Calculations on the band of the antisymmetric W-F stretch of F bonded to W (the lower in wavenumber of 2 such; one mode per cell) at the reacting site after the step O-SiMe3* + WF6 → O-WF5* + SiMe3F (earlier: SiMe3(NMe2) binds at O-H and loses NMe2 as HNMe2) on α-cristobalite SiO2(101) with 4.9 single silanols per nm² (1.6 nm² cell) with DFT (PBEsol) (remark: not checked against measurements; the product may have lower forms; rough, from few k-points) yield an absolute IR intensity A per cell (E ∥ surface, both directions summed) of 120 km/mol. With DFT (PBEsol), we obtain for the band of the Hf-O stretch of O bonded to Hf and Si (mixed with the antisymmetric Hf-O stretch of O bonded to three Hf and Si; Si-O stretch of O bonded to three Hf and Si; one mode per cell) at the reacting site after the step O-H* + Si(nPr)Cl3 → O-Si(nPr)Cl2* + HCl on hydroxyl-terminated monoclinic HfO2(-111) with 2.3 terminal and 2.3 bridged OH per nm² (1.3 nm² cell) (remark: not checked against measurements; the product may have lower forms; rough, from few k-points) an absolute IR intensity A per cell (E ∥ surface, both directions summed) of 110 km/mol. Calculations on the band of the antisymmetric C-H stretch of CH3 bonded to three Ru (2 modes per cell) at the reacting site after the step InMe3 → InMe2* + Me* on bare Ru(0001) (1.0 nm² cell) with rev-vdW-DF2 (remark: not checked against measurements; the product may have lower forms) yield a per-cell infrared absorption intensity for light polarized normal to the surface of 0.1 km/mol. Calculations on the band of the Mo-O stretch of O bonded to Mo (one mode per cell) at the reacting site after the step O-H* + O-MoO2Cl* → (O)2MoO2* + HCl (earlier: MoO2Cl2 binds at O-H and loses Cl as HCl) on Si(100)-(2×1) surface made up of H–Si–Si–OH dimers with all OH groups on one side of the row (1.2 nm² cell) with rev-vdW-DF2 (remark: not checked against measurements; the product may have lower forms) yield a per-cell infrared absorption intensity for light polarized normal to the surface of 90 km/mol. With DFT (PBEsol), we obtain for the band of the Al-Cl stretch of Cl bonded to Al (one mode per cell) at the reacting site before the step O-AlCl2* + H2O → O-AlCl(OH)* + HCl (earlier: AlCl3 monomer binds at O-H and loses Cl as HCl) on amorphous InGaZnO4 with a surface OH density of 6.9 nm⁻² (1.2 nm² cell) (remark: not checked against measurements; one small patch, and a learned potential made the glass; rough, from few k-points) an absolute IR intensity A per cell (E ∥ surface, both directions summed) of 11 km/mol. With DFT (PBEsol), we obtain for the band of the antisymmetric N-H stretch of NH2 bonded to two Mo (2 modes per cell) at the reacting site after the step N2H4 → NH2* + NH2* (N2H4 dissociates at its N-N bond) on adsorbate-free Mo(110) (1.1 nm² cell) (remark: not checked against measurements; the product may have lower forms) a per-cell infrared absorption intensity for light polarized normal to the surface of 1.2 km/mol. With DFT (PBEsol), we obtain for the band of the antisymmetric C-H stretch of CH3 bonded to Si (2 modes per cell) at the reacting site after the step SiH3CH3(g) → SiH2CH3* + H* (at the two atoms of one dimer (bare Ge and bare Ge)) on bare germanium (001) surface with a 2×1 reconstruction (2.6 nm² cell) (remark: not checked against measurements; the product may have lower forms) a per-cell infrared absorption intensity for light polarized normal to the surface of 1.3 km/mol. Calculations on the band of the C-H stretch of CH3 bonded to Si (the lower in wavenumber of 2 such; one mode per cell) at the reacting site after the step SiMe3Cl → SiMe3* + Cl* on α-Al2O3(0001) surface without adsorbates (1.4 nm² cell) with DFT (PBEsol) (remark: not checked against measurements; other bonds also changed, which the equation doesn't show; the product may have lower forms) yield a per-cell infrared absorption intensity for light polarized normal to the surface of 13 km/mol. Calculations on the band of the antisymmetric B-H stretch of BH2 bonded to Si (one mode per cell) at the reacting site after the step BH3(g) → BH2* + H* (at the two atoms of one dimer (bare Si and bare Si)) on clean Si0.5Ge0.5(001)-2×1 slab (2.5 nm² cell) with r2SCAN+rVV10 (remark: not checked against measurements; the product may have lower forms) yield a per-cell infrared absorption intensity for light polarized normal to the surface of 0.1 km/mol.